{"formula": "rhombohedral Y2TeO6", "sg": "R-3", "case": "neutral interstitial H, 36-atom cell, from the pure elements", "xc": "LAK", "remark": "doubtful: it includes the strain energy of another functional's geometry", "formation energy E_f [eV]": 0.87}
{"formula": "rhombohedral Y2ScInN4", "sg": "R3m", "case": "neutral Sc on the Y site (site 2 of 2), 32-atom cell, from the pure elements", "xc": "AM05", "remark": "doubtful: it includes the strain energy of another functional's geometry", "formation energy E_f [eV]": -0.28}
{"formula": "Hf3SnSe2S6", "case": "neutral Se on the S site (next to 2 Hf and 1 Sn) in a sheet, 36-atom cell, from the pure elements", "xc": "PET-OMat-S (machine-learned potential)", "formation energy E_f [eV]": 0.25}
{"formula": "hcp titanium", "case": "neutral vacancy, 36-atom cell, from the pure elements", "xc": "PBEsol", "formation energy E_f [eV]": 2.15, "expt.": "Ti (P63/mmc): vacancy formation energy = 1.27 eV"}
{"formula": "monoclinic GaAl3B2N6", "sg": "Cm", "case": "neutral missing B atom (site 2 of 2), 36-atom cell, from the pure elements", "xc": "SevenNet-l3i5 (machine-learned potential)", "formation energy E_f [eV]": 5.65}
{"formula": "Mg6CdZnO8", "sg": "P4/mmm", "case": "neutral Cd-on-Mg antisite (site 1 of 3), 32-atom cell, from the pure elements", "xc": "PBE", "formation energy E_f [eV]": 3.82}
{"formula": "calcite-type gallium orthoborate", "sg": "R-3c", "case": "neutral interstitial H, 40-atom cell, from the pure elements", "xc": "PBE", "remark": "doubtful: it includes the strain energy of another functional's geometry", "formation energy E_f [eV]": 3.38}
{"formula": "trigonal InGaAlAs3", "sg": "P3m1", "case": "neutral missing Al atom, 24-atom cell, from the pure elements", "xc": "PBE", "remark": "doubtful: it includes the strain energy of another functional's geometry", "formation energy E_f [eV]": 3.26}
{"formula": "hexagonal BaAlGe", "sg": "P-6m2", "case": "neutral interstitial H, 24-atom cell, from the pure elements", "xc": "r²SCAN", "formation energy E_f [eV]": -0.81}
{"formula": "orthorhombic MoReS2Te2", "sg": "Imm2", "case": "neutral missing Te atom (next to 1 Mo and 2 Re), 24-atom cell, from the pure elements", "xc": "PBE", "remark": "doubtful: it includes the strain energy of another functional's geometry", "formation energy E_f [eV]": 2.00}
{"formula": "trigonal Cd2Zn2S3Se", "sg": "P3m1", "case": "neutral missing Se atom (next to 4 Cd), 48-atom cell, from the pure elements", "xc": "PBEsol", "formation energy E_f [eV]": 1.81}
{"formula": "trigonal HfZrSe3Te", "sg": "P3m1", "case": "neutral missing Se atom (site 3 of 3), 24-atom cell, from the pure elements", "xc": "vdW-DF-C09", "remark": "doubtful: it includes the strain energy of another functional's geometry", "formation energy E_f [eV]": 4.08}
{"formula": "trigonal HfWCN", "sg": "P3m1", "case": "neutral C on the N site, 36-atom cell, from the pure elements", "xc": "LAK", "remark": "doubtful: it includes the strain energy of another functional's geometry", "formation energy E_f [eV]": 1.96}
{"formula": "In3GaN4", "sg": "P63mc", "case": "neutral O interstitial, 32-atom cell, from the pure elements", "xc": "MACE-MPA-0 (machine-learned potential)", "formation energy E_f [eV]": 0.53}
{"formula": "Ga5Al3Se8", "sg": "P3m1", "case": "neutral Se vacancy (site 6 of 8), 48-atom cell, from the pure elements", "xc": "PBE+D3(BJ)", "formation energy E_f [eV]": 2.82}
{"formula": "cubic NiTi2", "sg": "Fm-3m", "case": "neutral Ti on the Ni site, 24-atom cell, Ti-rich", "xc": "AM05", "remark": "doubtful: it includes the strain energy of another functional's geometry", "formation energy E_f [eV]": 2.74}
{"formula": "hexagonal YC6", "sg": "P63/mmc", "case": "neutral missing Y atom, 42-atom cell, C-rich", "xc": "PBEsol", "formation energy E_f [eV]": 0.29}
{"formula": "hexagonal Mg3ZnIn2", "sg": "P-62m", "case": "neutral missing In atom, 36-atom cell, from the pure elements", "xc": "r²SCAN+SOC", "remark": "doubtful: it includes the strain energy of another functional's geometry", "formation energy E_f [eV]": 0.60}
{"formula": "rhombohedral InAl4N5", "sg": "R-3m", "case": "neutral missing Al atom (site 2 of 2), 40-atom cell, from the pure elements", "xc": "r²SCAN", "formation energy E_f [eV]": 8.37}
{"formula": "Pb2ZrTiO6", "sg": "P4mm", "case": "neutral O vacancy (next to 1 Ti), 30-atom cell, from the pure elements", "xc": "LDA", "remark": "doubtful: it includes the strain energy of another functional's geometry", "formation energy E_f [eV]": 5.38}
{"formula": "wurtzite magnesium telluride", "case": "neutral missing Te atom, 36-atom cell, Te-rich", "xc": "r²SCAN", "formation energy E_f [eV]": 4.12}
{"formula": "wurtzite cadmium(II) selenide", "case": "neutral missing Se atom, 36-atom cell, Cd-rich", "xc": "PBE+D3(BJ)", "remark": "doubtful: it includes the strain energy of another functional's geometry", "formation energy E_f [eV]": 1.40}
{"formula": "cubic rubidium calcium trifluoride", "case": "neutral missing F atom, 40-atom cell, from the pure elements", "xc": "PBEsol", "formation energy E_f [eV]": 6.38}
{"formula": "Sn2SeS3", "case": "neutral missing S atom in a sheet, 36-atom cell, from the pure elements", "xc": "PBE", "formation energy E_f [eV]": 1.38}